Computed values

Sc₅Rh₂Au (Fmmm) by r2SCAN-L → density of states within about 0.4 eV of the Fermi energy 0.937 states/eV per atom